Calculated properties

Within PET-OMat-S (machine-learned potential), As₃GaIn₂ (space group I4̄m2, no. 119) is found to have an elastic constant C44 of 36.13 GPa, a Poisson's ratio (Hill average) of 0.273, a Vickers hardness (empirical estimate) of 4.159 GPa, a longitudinal speed of sound in a polycrystal of 4.103 km/s, a transverse speed of sound in a polycrystal of 2.292 km/s and an elastic Debye temperature of 251.2 K.